hybrid DFT (HSE06) predicts that a Ge vacancy near the interface of SiO2 on Si0.75Ge0.25(110) strained to Si (6.8 Å into the Si0.75Ge0.25 from interface 1, at a site bonded to 1 Ge + 3 Si) (remark: one site in one model; one charge is only metastable; a nearby site is lower; a lower state of another sort isn't counted; not converged with the cell's size; this method missed its lab check) has a (+1/0) charge transition level above the VBM of Si0.75Ge0.25 of -0.30 eV, a conduction band minimum of Si0.75Ge0.25 minus the (+1/0) charge transition level of 1.20 eV, an E(+1/0) − EV, with EV of amorphous SiO2 of 3.52 eV and an Ec − E(+1/0), amorphous SiO2 of 3.95 eV.